Simulation summary

Task: estimate the MACE-MPA-0 (machine-learned potential) result for Hf5Mn4Cu (P4/mmm, #123) (+1.2% [110] uniaxial strain).
Answer: energy relative to the unstrained cell 1.239 meV/atom and uniaxial stress, positive in tension 2.059 GPa

Q: What does r2SCAN meta-GGA give for CaGa2Te4 (P-42m, #111)?
A: The volume is 37 Å³ per atom.

Q: What does r2SCAN meta-GGA give for LiOsI6 (R-3m, #166) (at 1 GPa)?
A: The volume is 42 Å³ per atom.

Task: estimate the DFT (PBEsol) result for Ba5SnS6 (C2/m, #12).
Answer: volume 30 Å³ per atom

Q: What does r2SCAN meta-GGA give for MnPt4Ni4 (I4/mmm, #139)?
A: The net magnetic moment is 0.9 μB per atom.

Task: estimate the PET-OMat-S (machine-learned potential) result for Ca2N2S (C2/c, #15).
Answer: volume 18 Å³ per atom

Task: estimate the HSE06 hybrid DFT result for BaTiP2 (R-3m, #166).
Answer: volume 22 Å³ per atom

Q: What does DFT-LDA give for Pb2Zn3Te5 (R3m) (at 3 GPa)?
A: The mean electron effective mass is 0.59 electron masses.